Calculated properties

Li3CaMnN3 (R-3) by GGA-PBE -> formation energy -0.68 eV per atom
V$_3$Na$_5$O$_8$ (#1) by r²SCAN -> formation energy -2.28 eV per atom